DFT results

Crystal; Case; Method; Remark; Initial-state O 1s core-level binding energy shift relative to the O average in the defect-free film [eV]; ΔE_B(O 1s, initial state) with respect to the same site in the defect-free cell [eV]
amorphous 2:1:2 indium-gallium-zinc oxide; "O atom (bonded to 2 In and 1 Ga; to 2 In, 1 Ga and 1 Zn without the defect; 2.23 Å from the defect) at an O vacancy holding two H (charge 0; as two H on metals; the missing O was bonded to 2 In, 1 Ga and 1 Zn; nearest metals Zn at 1.9 Å, In at 2.2 Å, Ga at 2.3 Å, In at 2.6 Å and Zn at 3.1 Å)"; r²SCAN; "not checked against measurements; a learned potential made the glass; includes a lasting rearrangement of the glass; with the core hole its sign may differ"; 0.03; 0.34
amorphous In-Ga-Zn oxide (In:Ga:Zn = 3:1:2); "O atom (bonded to 1 In, 1 Ga and 1 Zn; 2.39 Å from the defect) at interstitial H (charge +1; as a hydroxyl; nearest metals Zn at 2.5 Å, In at 2.7 Å, Ga at 2.8 Å, Ga at 3.0 Å and In at 3.1 Å)"; r²SCAN; "not checked against measurements; a learned potential made the glass; the structure isn't a minimum in HSE06; without the cell's charged background, about 0.2 eV higher per unit of positive charge; with the core hole its sign may differ"; -0.28; 0.15
amorphous InGaZnO4 generated with a cooling rate of 270 K/ps; "O atom (bonded to 1 In and 3 Ga; 3.57 Å from the defect) at interstitial H (charge -1; as H on metal; nearest metals In at 1.7 Å, Zn at 3.0 Å, Ga at 3.2 Å, Zn at 3.4 Å and Zn at 3.5 Å)"; r²SCAN; "not checked against measurements; a learned potential made the glass; usually not the lowest form at this charge; without the cell's charged background, about 0.2 eV higher per unit of positive charge; with the core hole its sign may differ"; 0.99; 0.10
amorphous 3:1:1 indium-gallium-zinc oxide; "O atom (bonded to 4 In; 3.91 Å from the defect) at interstitial H (charge +1; as a hydroxyl; nearest metals In at 2.4 Å, In at 2.5 Å, In at 2.6 Å, Ga at 3.1 Å and In at 3.1 Å)"; r²SCAN; "not checked against measurements; a learned potential made the glass; without the cell's charged background, about 0.2 eV higher per unit of positive charge; with the core hole its sign may differ"; 0.03; 0.11
amorphous 1:3:6 indium-gallium-zinc oxide; "O atom (bonded to 2 Ga and 1 Zn; 3.10 Å from the defect) at interstitial H (charge -1; as H on metal; nearest metals Zn at 1.6 Å, Ga at 2.4 Å, Zn at 2.8 Å, Zn at 2.9 Å and Zn at 3.0 Å)"; r²SCAN; "not checked against measurements; a learned potential made the glass; usually not the lowest form at this charge; without the cell's charged background, about 0.2 eV higher per unit of positive charge; with the core hole its sign may differ"; 0.17; 0.10
amorphous ternary oxide containing gallium and zinc in a mole ratio of 1 to 5; "O atom (bonded to 1 Ga and 2 Zn; 3.60 Å from the defect) at interstitial H (charge +1; as a hydroxyl; nearest metals Zn at 2.4 Å, Zn at 2.4 Å, Zn at 2.6 Å, Zn at 2.8 Å and Zn at 2.8 Å)"; r²SCAN; "not checked against measurements; a learned potential made the glass; includes a lasting rearrangement of the glass; without the cell's charged background, about 0.2 eV higher per unit of positive charge; with the core hole its sign may differ"; -0.35; -0.08
amorphous 2:1:1 indium-gallium-zinc oxide; "O atom (bonded to 3 In; 2.89 Å from the defect) at interstitial H (charge -1; as a hydroxyl; nearest metals Zn at 2.4 Å, Ga at 2.9 Å, In at 2.9 Å, In at 2.9 Å and In at 3.0 Å)"; r²SCAN; "not checked against measurements; a learned potential made the glass; it may ionize in a larger cell; metals trap two of the electrons, and in HSE06 such forms are almost never as stable as charge +1; without the cell's charged background, about 0.2 eV higher per unit of positive charge; with the core hole its sign may differ"; -0.53; -0.18
In2O3 (amorphous); "O atom (bonded to 3 In; to 4 In without the defect; 2.78 Å from the defect) at an O vacancy holding two H (charge +2; as one H on metal and a hydroxyl; the missing O was bonded to 4 In; nearest metals In at 1.9 Å, In at 2.2 Å, In at 2.3 Å, In at 2.5 Å and In at 3.7 Å)"; r²SCAN; "not checked against measurements; a learned potential made the glass; without the cell's charged background, about 0.2 eV higher per unit of positive charge; with the core hole its sign may differ"; 0.08; 0.30
amorphous 1:3:2 indium-gallium-zinc oxide; "O atom (bonded to 2 Ga and 1 Zn; 3.10 Å from the defect) at an O vacancy holding one H (charge -1; as H on metal; the missing O was bonded to 2 Ga and 1 Zn; nearest metals Zn at 1.2 Å, Ga at 1.8 Å, Ga at 2.2 Å, Zn at 3.1 Å and Zn at 3.6 Å)"; r²SCAN; "not checked against measurements; a learned potential made the glass; metals trap two of the electrons, and in HSE06 such forms are almost never as stable as charge +1; includes a lasting rearrangement of the glass; without the cell's charged background, about 0.2 eV higher per unit of positive charge; with the core hole its sign may differ"; 0.28; 0.20
amorphous 1:2:1 indium-gallium-zinc oxide; "O atom (bonded to 1 In and 2 Ga; 2.50 Å from the defect) at interstitial H (charge -1; as H on metal; nearest metals Ga at 1.5 Å, Ga at 2.7 Å, In at 2.8 Å, Ga at 3.0 Å and Ga at 3.0 Å)"; r²SCAN; "not checked against measurements; a learned potential made the glass; usually not the lowest form at this charge; includes a lasting rearrangement of the glass; without the cell's charged background, about 0.2 eV higher per unit of positive charge; with the core hole its sign may differ"; -0.18; -0.01
amorphous 1:1:2 indium-gallium-zinc oxide; "O atom (bonded to 1 In, 1 Ga and 2 Zn; 2.68 Å from the defect) at an O vacancy (charge 0; the missing O was bonded to 2 In and 2 Zn; nearest metals Zn at 1.7 Å, In at 2.0 Å, In at 2.1 Å, Zn at 2.4 Å and In at 3.2 Å)"; r²SCAN; "not checked against measurements; a learned potential made the glass; with the core hole its sign may differ"; 0.52; 0.16
amorphous ternary oxide containing gallium and zinc in a mole ratio of 5 to 1; "O atom (bonded to 3 Ga; 3.10 Å from the defect) at an O vacancy holding one H (charge -1; as H on metal; the missing O was bonded to 3 Ga; nearest metals Ga at 1.5 Å, Ga at 1.7 Å, Ga at 2.1 Å, Ga at 3.2 Å and Ga at 3.4 Å)"; r²SCAN; "not checked against measurements; a learned potential made the glass; metals trap two of the electrons, and in HSE06 such forms are almost never as stable as charge +1; without the cell's charged background, about 0.2 eV higher per unit of positive charge; with the core hole its sign may differ"; -0.68; -0.21